{"formula": "Bi₂ScSbS₃Te₃", "sg": "Cm", "xc": "r2SCAN+rVV10", "remark": "doubtful: it includes the strain energy of another functional's geometry", "excess enthalpy over a mechanical mixture of Cm Bi₂Sb₂S₃Te₃ and Cm Bi₂Sc₂S₃Te₃ [meV/atom]": -20.71}